When tris(dimethylamino)silane adsorbed on a full inhibitor layer of butanethiol (bound by BuSH → C4H9S* + ½ H2; 5.7 per nm²), less one molecule per cell, on clean Ru(0001) surface (supercell area 1.57 nm², p_gas = 10 Pa) is calculated with transition-state theory on rev-vdW-DF2//r2SCAN+rVV10 (remark: not checked against measurements; with estimated vibrations), the base-10 logarithm of the equilibrium fractional coverage of the intact adsorbate at 250 °C, without reactions is -10.1.